[Fe(C₂H₃N₃)₂(OH)(H₂O)₃]²⁺ in aqueous solution, octahedral, sextet, ligand bound by 2 ring N, protonated at ring N ×2; ligand, in any protonation state: 1,2,4-triazole by ωB97M-V/SMD//B3LYP-D4 with 12 explicit outer waters => Σq_IAO(outer H2O) 0.54 e